DFT results

At the PET-OMat-S (machine-learned potential) level, TaWIrCo5 (Amm2) shows a ΔEf of -0.23 eV atom⁻¹.

At the MACE-MPA-0 (machine-learned potential) level, V10Os (C2/m) shows a ΔEf of -0.16 eV atom⁻¹.

According to PET-OMat-S (machine-learned potential), Fe2PtPd (Pmmm) has a ΔEf of -0.15 eV atom⁻¹.

At the hybrid DFT (HSE06) level, Y₅O₇ (C2/m) (remark: doubtful: it includes the strain energy of another functional's geometry) shows a ΔEf of -3.51 eV atom⁻¹.

According to DFT (r2SCAN), Ni₂YP₂ (P4/nmm) has a ΔEf of -1.07 eV atom⁻¹.

At the PET-MAD-S 1.6+D3(BJ) (machine-learned potential) level, ZnNa₄Sb₂ (R3̄m) shows a ΔEf of -0.47 eV atom⁻¹.

According to DFT (PBEsol), CrW₄NbTiTa (R3̄m) (R-3m order with 100% unlike pairs) has a ΔEf of 0.01 eV atom⁻¹.

At the PET-OMat-S (machine-learned potential) level, HfZrAl2N4 (R3m) shows a ΔEf of -1.42 eV atom⁻¹.

According to DFT (PBEsol), Pt₃CoFe₂ (P2/m) has a ΔEf of -0.16 eV atom⁻¹.

At the RPA@r2SCAN level, Ag2Se3 (Immm) shows a ΔEf of 0.14 eV atom⁻¹.

According to hybrid DFT (HSE06), TaZrPb₂O₆ (Fm3̄m) has a ΔEf of -2.25 eV atom⁻¹.

According to DFT-LDA, C₁₈H₁₅IF₃NO (P1) (remark: doubtful: it includes the strain energy of another functional's geometry) has a ΔEf of -0.29 eV atom⁻¹.

According to hybrid DFT (HSE06), HgSn₂SeTe₂ (I4/mmm) has a ΔEf of -0.21 eV atom⁻¹.

At the DFT (r2SCAN) level, BeCd₂Pb₂Se₅ (Cm) shows a ΔEf of -0.63 eV atom⁻¹.

At the MACE-MPA-0 (machine-learned potential) level, Al₈Ni₂Rh₃AgIr₂ (Amm2) shows a ΔEf of -0.79 eV atom⁻¹.

At the DFT (r2SCAN) level, Ca2N2Cl (C2/c) shows a ΔEf of -1.41 eV atom⁻¹.